First-principles data

low-density a-InGaZnO4 model with ρ = 4.75 g·cm⁻³, Ga atom (bonded to 4 O at 1.81 to 1.91 Å), defect-free, quenched sample 3; HSE06 on r2SCAN geometries (remark: such values missed their lab check; a learned potential made the glass); quadrupole coupling C_Q of ⁷¹Ga 24.8 MHz